Simulation summary

GGA-PBEsol run on H-terminated Si(001)-(2×1), band of the rock of SiH2 bonded to two Si (mixed with the rock of GeH2 bonded to two Si; one mode per cell) at the reacting site before the step H* + H* → H2(g) (with both atoms from the first of two neighbouring top atoms that aren't dimerised (SiH-H and GeH-H); each site atom also has an outer H), computational cell 2.4 nm² in area (remark: not checked against measurements; less sure, as it couples to atoms that were held; rough, from few k-points) finished: infrared intensity (per cell, summed over both in-plane directions) = 3.7 km/mol
r²SCAN+rVV10 run on β-Si3N4(0001) surface terminated with 6.0 NH2 and 6.0 NH per nm², band of the bend of NH bonded to two Si (the 2nd highest in wavenumber of 4 such; one mode per cell) at the reacting site after the step N-HfCl3* + NH3 → N-HfCl2(NH2)* + HCl (earlier: HfCl4 binds at N-H and loses Cl as HCl), computational cell 1.5 nm² in area (remark: not checked against measurements; the product may have lower forms) finished: infrared intensity (per cell, field normal to the surface) = 3.2 km/mol
GGA-PBEsol run on (101) surface of α-cristobalite SiO2 with 4.9 Q³ silanols/nm², band of the O-H stretch of hydrogen-bonded OH bonded to Si (one mode per cell) at the reacting site after the step O-H* + InMe3 → O-InMe2* + CH4, computational cell 1.6 nm² in area (remark: not checked against measurements; the product may have lower forms; rough, from few k-points) finished: infrared intensity (per cell, summed over both in-plane directions) = 1400 km/mol
GGA-PBEsol run on AlN(10-10), with one NH2 on each top Al and one H on each top N, band of the bend of NH bonded to three Al (the higher in wavenumber of 2 such; one mode per cell) at the reacting site after the step N-H* + MoO2Cl2 → N-MoO2Cl* + HCl, 0.9 nm² cell (remark: not checked against measurements; the product may have lower forms) finished: infrared intensity (per cell, field normal to the surface) = 0.2 km/mol
GGA-PBEsol run on hydroxylated (-111) surface of monoclinic HfO2 with 2.3 terminal OH/nm² and 2.3 bridging OH/nm², band of the O-H stretch of hydrogen-bonded OH bonded to two Hf (one mode per cell) at the reacting site before the step Mo(CO)6 → Mo(CO)5* + CO, computational cell 1.3 nm² in area (remark: not checked against measurements; rough, from few k-points) finished: infrared intensity (per cell, summed over both in-plane directions) = 2500 km/mol